Simulation summary

crystal & symmetry & case & theory & remark & result \\
\hline
adlayer of CH on Al-terminated D023-ZrAl3(110) & - & simulation cell of 1.47 nm² in the surface plane & r2SCAN+rVV10//rev-vdW-DF2 & not checked against measurements; the surface itself rearranges; at best metastable in rev-vdW-DF2 & ΔEf per adsorbate at 12.2 nm^-2 vs. CH4(g) and H2(g), mean 1.90 eV \\
HfZrO4 & Pc, monoclinic & H–Y complex (H_{i}–Y_{Zr}), atomically ordered alloy, global-minimum geometry for each charge state q & r2SCAN & not checked against measurements & ΔV_rel (q = -2, EF = EV) 9.2 Å3; relaxation volume for q = -2, EF at the CBM 5.0 Å3; formation energy shift per percent of tensile biaxial (001) strain, q = -2, at EF = EV -68 meV/%; first derivative of the defect formation energy with respect to tensile strain, [100] uniaxial stress, q = -2, Fermi level pinned at the top of the valence band 30 meV/% \\
amorphous ternary oxide containing indium and zinc in a mole ratio of 1 to 2 & - & Zn atom (bonded to 5 O at 1.91 to 2.40 Å), defect-free quenched configuration #3 & r2SCAN with semicore states & such values missed their lab check; a learned potential made the glass & ⁶⁷Zn quadrupole coupling constant (C_Q) -18.9 MHz \\
corundum (Al2O3) & - & Zr–C complex (ZrAl–CAl), charge -1, spin 1/2, about C1 symmetry, nucleus: O with 3 Al at 1.78 to 1.92 Å and 1 Zr at 2.82 Å, 2.7 Å from the atom with the most spin & HSE06 & this charge is never the stable one & ¹⁷O Fermi contact term -3.96 MHz; axial component of the ¹⁷O hyperfine tensor, (A∥ − A_iso)/2 -1.58 MHz; ¹⁷O quadrupole coupling constant 2.55 MHz; quadrupolar asymmetry parameter ηQ 0.60; Voronoi spin population of the atom 0.008 electrons; Ns↑ − Ns↓ in the atom's PAW sphere 0.001 electrons \\
V_O–N complex near the a-Al2O3/bixbyite In2O3(001) interface & - & located in bixbyite-type In2O3 at a distance of 7.3 Å from interface 1 & HSE06 & one site in one model; the defect moves or rebonds away from this site; an unsure charge correction; not checked against measurements & nitrogen binding energy relative to the gas-phase atom (Fermi level at the valence-band maximum of In2O3 in the bixbyite structure, positive if favourable) 5.22 eV; nitrogen binding energy referenced to the isolated atom (Fermi energy at the center of the bixbyite In2O3 bandgap, positive if favorable) 1.91 eV \\
gaseous TeHMe & - & name: hydrido(methyl)tellurium & binary-encounter-Bethe (BEB) theory on G0W0 levels//ωB97X-D3(BJ) & not checked against measurements & Maxwell-averaged electron ionisation rate coefficient ⟨σv⟩ at Te = 2 eV 7.4e-16 m³/s; Maxwell-averaged electron ionisation rate coefficient ⟨σv⟩ at Te = 3 eV 4.3e-15 m³/s; Maxwell-averaged electron ionisation rate coefficient ⟨σv⟩ at Te = 5 eV 2.1e-14 m³/s; Maxwell-averaged electron ionisation rate coefficient ⟨σv⟩ at Te = 10 eV 8.6e-14 m³/s \\
Ge & - & H at an interstitial site (H_{i}), at the measured lattice, charge 0, spin 1/2, about D3d symmetry, nucleus: Ge with 4 Ge at 2.43 to 2.45 Å, 5.92 Å from the atom with the most spin, mean of 6 alike & PBEsol on HSE06 geometries & this charge is never the stable one; probably depends on the cell's size & Voronoi spin population of the atom 0.008 electrons \\
dissociation of adsorbed N2O into adsorbed N2 and O on Ir(111) with 1.9 preadsorbed Cp ligands per nm² & - & simulation cell of 1.61 nm² in the surface plane & harmonic transition-state theory on optB88-vdW//rev-vdW-DF2 & the same calculation in rev-vdW-DF2 missed its lab check on clean surfaces' barriers; the layer has a lower arrangement that the search missed; counts from the reactant's rearranged layer; the top may be too high, as its layer is in a higher form than the reactant's & log10 of the site-normalized backward rate constant in s⁻¹ at unit coverages, 300 °C -5.6; log₁₀ of the reaction probability per gas-surface collision at 300 °C, without blocking by the layer 0.0 \\
amorphous ternary oxide containing gallium and zinc in a mole ratio of 2 to 1 & - & hydroxyl's O at interstitial H (charge +1) & LAK ΔSCF on r2SCAN geometries & a learned potential made the glass; without the cell's charged background, about 0.2 eV higher per unit of positive charge; some sites include a lasting rearrangement of the glass & O 1s BE shift vs. the defect-free film's O mean (average of 32 sites) 1.39 eV; O 1s core-level shift (CLS) from the mean O 1s BE of the defect-free film, minimum across 32 sites 0.49 eV; shift in O 1s core-electron binding energy (ΔCEBE) from the O average of the film without defects, maximum of 32 sites 2.50 eV; ΔEB(O 1s) relative to the O average in the defect-free film (mean of the 12 sites coordinated to 2 Ga) 1.42 eV; O 1s core-level shift (CLS) from the mean O 1s binding energy of the defect-free film, averaged over the 10 sites with 1 Ga and 1 Zn nearest neighbours 1.12 eV; O 1s core-level shift (CLS) from the mean O 1s binding energy of the defect-free film, averaged over the 8 sites with 1 Ga and 2 Zn nearest neighbours 1.75 eV \\
rutile SnO2 & P42/mnm & F on O's site next to N on O's site, charge 0, C2v symmetry, local vibrational mode: the 2nd highest of 3 & PBEsol at r2SCAN's lattice & its lab check passed, but had no case like this; may lie within the host's longitudinal optical band & ω_harm 770 1/cm \\
pristine Nb(110) & - & ordered monolayer of the amine C4H11N (R-NH2 → RNH2*, R = butyl), 4.34 molecules/nm², 1 per cell & rev-vdW-DF2 & this kind of calculation missed its lab check; such changes were mostly too negative & work function change upon coating -2.48 eV \\
gas-phase dissociative electron attachment e⁻ + SeCl(NEt2) → SeCl⁻ + NEt2 & - & - & PBE0-D3(BJ)//ωB97X-D3(BJ) & not checked against measurements & 0 K thermochemical threshold energy -0.08 eV \\
wet-etch step in which H3PO4 in water breaks the Si-O bond of the SiO2 cluster model Si(OH)3-OSi(OH)3 & - & 3 added explicit waters, c(etchant) = 1 mol/L, along the associative path & r2SCAN-D4/SMD//B3LYP-D4 & this method missed its lab check & activation free energy at 25 °C (largest rise from the reactants or any earlier minimum) 76.6 kJ/mol; lg(k/s⁻¹) per bond from Eyring theory at 25 °C and c(etchant) = 1 mol/L -0.6 \\
gas-phase reaction CH3CH2NCH2 → CH2NCH2 + CH3 & - & - & rev-vdW-DF2//PBE0-D3(BJ) & not checked against measurements & reaction enthalpy at 298 K 312.6 kJ/mol \\
Ta(CH3)3Cl2/TaSi2(10-12) (Si-terminated, Si precoverage 11.8 nm⁻²) & - & simulation cell of 1.53 nm² in the surface plane & rev-vdW-DF2 & - & shortest Ta-Si distance (adsorbate Ta, surface Si) 2.97 Å; longest Ta-C bond length in the adsorbate 2.18 Å; longest Ta-Cl bond length in the adsorbate 2.34 Å \\
interstitial O near the SiO2/Si(111) interface & - & 2.5 Å into the Si from interface 2, bonded to 2 Si at charge 0 & r2SCAN & one site in one model; shallow levels aren't counted & stable charge state throughout the Si band gap 0.00 e \\
Ru & P63/mmc & Si-H pair (Si on Ru's site and interstitial H), 96-site supercell, 3.55 Å apart, sharing 2 host neighbours, H beside 6 Ru & RPBE on rescaled r2SCAN geometries & not checked against measurements & binding energy (positive for attraction) 0.013 eV \\
gaseous FeCpCl & - & name: chloro(cyclopentadienyl)iron & B2GP-PLYP-D3(BJ)//ωB97X-D3(BJ) & not checked against measurements; this method's vertical and adiabatic electronic energies are in an impossible order, so at least one is poor & vertical ionisation energy (VIE) 8.44 eV \\
third transition state in the aqueous cleavage of the Zr-O bond of ZrF3-OSi(OH)3 (a cluster model of a silicate of Zr) by HF2⁻ & - & 3 further explicit waters, etchant at 1 mol/L, a path on which the metal first binds the new group; at this point: H transfer & ωB97M-V/SMD//B3LYP-D4 & - & Wiberg bond index of the Zr–O bond to the leaving group 0.37; q_IAO(central Zr) 1.89 e; IAO charge on the leaving O -0.92 e \\
vapor-phase conversion of SiHCl3 and SiH4 into SiH2Cl2 and SiH3Cl by exchange of ligands & - & - & r2SCAN-D4//ωB97X-D3(BJ) & not checked against measurements & Δ‡H at 298 K (singlet PES, referenced to separated reactants) 178.6 kJ/mol \\
monolayer of SiS isostructural with SnS & - & polar distortion turned 90° onto the zigzag axis, polar-phase cell & LDA & not checked against measurements; the gap closes away from the polar form, so it's sensitive to the k-mesh; the gap closes, so it's sensitive to the k-mesh & energy difference ΔE relative to the polar phase 852.22 meV per 4-atom cell \\
glassy Hf2Si2O5N2 & - & reaction Si-O + HCl → Si-Cl + H-O of one molecule with one Si-O bond, at one 1.6 Å bond picked for a low transition state and for a low product, with the attacked Si bonded to 3 O and 1 N, and the leaving O to 1 Si and 1 Hf at an angle of 137° to the bond & rev-vdW-DF2 on r2SCAN+rVV10 geometries & the same calculation in r2SCAN+rVV10 missed its lab check on reaction energies; a learned potential made the glass; other bonds change too; the search is unsure in glasses with a metal; the attacked bond doesn't fully break & ΔrE relative to the infinitely separated molecule and glass, negative if exoergic -0.07 eV \\
tetragonal (P42/nmc) ZrO2 with Ba on 6.25% of the cation sites and Nb on 12.5% of the cation sites & - & stress-free, one quasi-random Zr26Nb4Ba2O64 cell & r2SCAN+rVV10 & not checked against measurements; the tetragonal cell is distorted, and is tetragonal only on average; the cell is held, and may deform if free & direction-averaged optical permittivity 5.08 \\
the aqueous cleavage of the Si-H bond of Si(GeH3)3-H (a cluster model of SiGe) by water (helped by H3PO4) & - & 3 further explicit waters, etchant at 1 mol/L, direct path with no adduct & ωB97M-V/C-PCM//B3LYP-D4 & this method missed its lab check & free energy of the pre-reaction complex with respect to the isolated reactants at 25 °C 37.8 kJ/mol; Gibbs free energy of activation for Si–O bond formation, Si–H bond cleavage and 4 H transfers at 25 °C relative to the separated reactants 159.5 kJ/mol; free energy of the product complex with respect to the isolated reactants at 25 °C -4.0 kJ/mol \\
gaseous AlF2Cl & - & name: chlorodifluoroaluminium & binary-encounter-Bethe (BEB) theory on G0W0 levels//ωB97X-D3(BJ) & not checked against measurements & peak position of the electron-impact ionization cross section 88 eV \\
monoclinic HfO2, space group P21/c, with Al on 6.25% and Nb on 6.25% of cation sites & - & on a (001) polar-phase template at -2% epitaxial strain, in its own energetically favored orientation, one Hf28Al2Nb2O64 quasirandom configuration & r2SCAN+rVV10 & not checked against measurements & energy referenced to the polar Pca21 film -38.9 meV per formula unit \\
alpha-quartz SiO2 & P3221 & F on O's site next to Zr on Si's site, charge 0, spin 1/2, about C1 symmetry, nucleus: O with 2 Si at 1.62 Å, 3.32 Å from the atom with the most spin & DD-PBE0 on HSE06 geometries & this charge is never the stable one & ¹⁷O Fermi contact term -9.81 MHz; axial component of the ¹⁷O hyperfine tensor, (A∥ − A_iso)/2 -1.10 MHz; ¹⁷O quadrupole coupling constant -5.41 MHz; Voronoi spin population of the atom 0.025 electrons \\
Nb5B6 & Cmmm, orthorhombic & with b the longer of the a and b axes & r2SCAN + spin-orbit coupling + Boltzmann transport & the same calculation in r2SCAN missed its lab check & λa at 295 K, electron mean free path from (ρλ)_a/ρph,a 10.5 nm; phonon-limited electron mean free path at 295 K along the b axis, calculated as ρλ divided by the phonon-limited resistivity 10.2 nm; electron mean free path in the c direction at 295 K, as the ρλ product over the electron-phonon resistivity 9.98 nm; current-weighted electron mean free path along the a axis at 295 K 11.2 nm; current-weighted average electronic mean free path in the b direction at 295 K 10.9 nm; c-axis electron mean free path at 295 K (current-weighted average) 10.9 nm \\
HCOOH* dissociation to CHOH* + O* on I/Mo(321) with 5.4 I atoms/nm² & - & simulation cell of 1.11 nm² in the surface plane & RPBE//rev-vdW-DF2 & the layer rearranges into a higher form than its reference, and a lower one may exist; any barrier to entering the layer is left out & transition-state energy referenced to the vapor-phase reactant 1.01 eV \\
hafnon (HfSiO4) & - & Si–F complex (SiHf–FO), most favourable atomic arrangement for each defect charge & DD-r2SCAN & not checked against measurements & P_min (q = -1, EF at VBM), lowest principal value of the elastic dipole tensor Pij (P > 0 for expansion) 9.4 eV; intermediate principal value of the elastic dipole tensor (positive = expansive) for charge state -1, Fermi level at the VBM 14.7 eV; elastic dipole tensor, max. principal value (q = -1, EF at VBM, > 0 for expansion) 17.3 eV \\
AlN & - & H–Ge complex (H_{i}–Ge_{Al}), charge -1, spin 1/2, about Cs symmetry, nucleus: Al with 4 N at 1.85 to 1.90 Å, 3.18 Å from the atom with the most spin & PBEsol on HSE06 geometries & this charge is never the stable one; the isotropic part lacks core polarization & isotropic ²⁷Al HFCC -4.99 MHz; ²⁷Al dipolar hyperfine coupling b (A∥ = a_iso + 2b) -0.30 MHz \\
aqueous conversion of [Mg(C2H5O7P2)(H2O)4]⁻ (octahedral, singlet, ligand bound by 2 phosphoryl O, protonated at alcohol O and phosphoryl O) to [Mg(C2H5O7P2)(H2O)4]⁻ (octahedral, singlet, ligand bound by 1 alcohol OH and 1 phosphoryl O, protonated at coordinated alcohol O and phosphoryl O) & - & ligand, in any protonation state: 1-hydroxyethane-1,1-diphosphonate & ωB97M-V/SMD//B3LYP-D4 with 12 explicit outer waters and a learned potential's vibrations & not checked against measurements; unsure by about 10 kJ/mol & Gibbs energy change under standard-state conditions at 25 °C 3.0 kJ/mol \\